Simulation summary

crystal & system & functional & remark & 2D density of O(film)···Co(electrode) close contacts [per nm²] & shortest contact distance between film O and electrode Co atoms [Å] & average O(film)–Co(electrode) contact distance [Å] & 2D density of Hf(film)···Co(electrode) close contacts [per nm²] & shortest contact distance between film Hf and electrode Co atoms [Å] & average Hf(film)–Co(electrode) contact distance [Å] \\
\hline
shorted FeCAP made of (111)-oriented Pca21 HfO$_{2}$ and Co(0001) electrodes & 6 cation planes thick, hcp Co strained to fit the film, abrupt single-domain model, polarization counted from cubic fluorite, at the interface that the polarization points away from & r2SCAN+rVV10 & not checked against measurements; an electrode reconstructed & 13.4 & 1.97 & 2.09 & 29.0 & 2.91 & 3.18 \\